Computed values

tetragonal ScIr2Al [P4/mmm]; r²SCAN; reflectance (450 nm): 46 %; reflectance (550 nm): 57 %; reflectance (633 nm): 54 %; reflectance (650 nm): 54 %
hexagonal SrCu2Ge [P6_3/mmc]; r²SCAN; volume: 20 Å³/atom